First-principles data

Compound  Symmetry  Theory  Remark  Computed direct gap E_g,dir [eV]
orthorhombic InB3P2As2  Amm2  HSE06  doubtful  0.532